compound, space group, method, formation energy per atom [eV per atom]
ordered Sc0.5In0.5N, "P3, No. 143", r2SCAN, -0.99
NaVTcO5, "C2/c, No. 15", r2SCAN, -2.18
Ba2LuO3(O2), "C2/m, No. 12", r2SCAN, -2.65
Cd2Mn3O8, "C2/m, No. 12", r2SCAN, -1.85